- amorphous Al2O3 surface with OH at an areal density of 7.2 nm⁻², Pt atom (in a molecule with no bond to the surface; bonded to 8 C) of intact adsorbed Pt(MeCp)Me3, coverage 0.90 × 10¹⁴ cm⁻²: r²SCAN ΔSCF on r²SCAN+rVV10 geometries (remark: not checked against measurements; one small patch, and a learned potential made the glass; the surface is metastable, as it has a lower form; less sure for a transition metal in a compound) core-level Pt 4f7/2 binding-energy shift (relative to Pt bonded to 8 C in gaseous Pt(MeCp)Me3) -0.60 eV, initial-state part of the Pt 4f7/2 shift (relative to Pt bonded to 8 C in gaseous Pt(MeCp)Me3) 0.11 eV, final-state (screening) part of the Pt 4f7/2 shift (relative to Pt bonded to 8 C in gaseous Pt(MeCp)Me3) -0.71 eV